Calculated properties

When Zr3Ag3Au2 in Pmm2 is calculated with PET-OMat-S (machine-learned potential), the wavenumber of the lowest-lying optical phonon at the Brillouin zone centre (negative if imaginary) is -54.49 cm^-1. We ran PBEsol on Nb2HfCN2 in No. 139 and found that its electronic density of states near the Fermi level (within about 0.2 eV) is 0.421 states/eV per atom, its Drude plasma energy ħω_p averaged over directions is 8.387 eV, its ω_p (basal plane) is 8.507 eV, its Drude plasma energy ħω_p along the c axis is 8.143 eV, its orientation-averaged ρλ product is 6.065 10⁻¹⁶ Ω m² and its ρ_0λ within the basal plane is 6.016 10⁻¹⁶ Ω m². When YGaN2 in R-3m (on the lattice of YInN2) is calculated with PBE (remark: without LO-TO splitting), the ω_max(Γ) is 481 cm^-1. We ran MACE-MPA-0 (machine-learned potential) on CeOS in No. 216 and found that its average volume per atom is 19 Å³ per atom.